compound; space group; case; theory; remark; result
Al6PAs3Sb2; #8; neutral As vacancy (site 3 of 3), 36-atom supercell; DFT (PBE); -; "mean outward shift of the defect site's first shell of neighbours -0.268 Å; largest shift of a host atom 0.455 Å"
beta-Si3N4; -; (0001) facet, 7.3 Å thin film; DFT (PBE); -; "mean distance to the nearest neighbour 1.686 Å; distance between the film's outermost nuclei 6.414 Å; shortest distance between two atoms 1.612 Å"
CdAg; #187; (11-20) facet, 6.0 Å thin film; DFT (PBEsol); doubtful; density of states within about 0.2 eV of the Fermi level 0.319 states/eV per atom
Ga2TeSe; #156; -; PET-OMat-S+D3(BJ) (machine-learned potential); -; "shear modulus (Hill average) 17.80 GPa; Young's modulus (Hill average) 44.20 GPa; elastic constant C11 78.63 GPa; elastic constant C12 21.80 GPa; elastic constant C13 9.98 GPa; elastic constant C33 36.90 GPa"